{"compound": "Hf2Mo3Si4", "space_group": "#14", "method": "r²SCAN+SOC", "calculated band gap [eV]": 0.0}
{"compound": "MnSn2Y6(10-10)", "space_group": "#189", "system": "7.0 Å film", "method": "r2SCAN", "calculated band gap [eV]": 0.0}
{"compound": "AuPd3Sn6(11-20)", "space_group": "#166", "system": "8.8 Å film", "method": "rev-vdW-DF2", "calculated band gap [eV]": 0.0}
{"compound": "BiBrClO8Sb4Y", "space_group": "#107", "method": "LDA", "calculated band gap [eV]": 0.6}
{"compound": "HfTiMnRh", "system": "(110) film, about 9 Å thick, with Co for the outermost Mn", "method": "r2SCAN", "calculated band gap [eV]": 0.0}
{"compound": "ordered Sn0.2Ge0.8S0.6Te0.4", "space_group": "#107", "method": "LDA", "calculated band gap [eV]": 0.2}
{"compound": "Mo3TaW", "space_group": "#8", "method": "r2SCAN", "calculated band gap [eV]": 0.0}
{"compound": "α′-Ag3In", "space_group": "Pm-3m", "system": "(111) surface, 9.6 Å film", "method": "rSCAN", "calculated band gap [eV]": 0.0}
{"compound": "chalcopyrite CdSb2Si(110)", "system": "9.0 Å film", "method": "HISS", "calculated band gap [eV]": 0.9}
{"compound": "beta-polonium(10-10)", "system": "8.2 Å film", "method": "TASK", "calculated band gap [eV]": 0.0, "measured": "bulk Po (β, simple rhombohedral, R-3m): band gap 0 eV (metallic, no gap)"}
{"compound": "ordered AgInTe1.5S0.5", "space_group": "#5", "method": "PBEsol", "remark": "doubtful: the gap is so narrow that the bands may be crossed or inverted", "calculated band gap [eV]": 0.1}
{"compound": "In4LaScY2(11-20)", "space_group": "#166", "system": "13.1 Å film", "method": "vdW-DF3-opt1", "calculated band gap [eV]": 0.0}
{"compound": "Y5ScN6", "space_group": "C2/m", "method": "GLLB-SC", "calculated band gap [eV]": 1.5}
{"compound": "CaSb", "space_group": "#194", "method": "LDA", "calculated band gap [eV]": 0.0}
{"compound": "LaZn4(110)", "space_group": "#63", "system": "21.3 Å film", "method": "HSE06", "calculated band gap [eV]": 0.0}
{"compound": "CuGaNiRh(110)", "space_group": "#216", "system": "8.2 Å film", "method": "HSE06", "calculated band gap [eV]": 0.0}